First-principles data

BiIn₂Te [Cmcm], (001) face, film thickness 12.3 Å by GGA-PBEsol (remark: doubtful) → density of states within about 0.2 eV of the Fermi level 0.306 states/eV per atom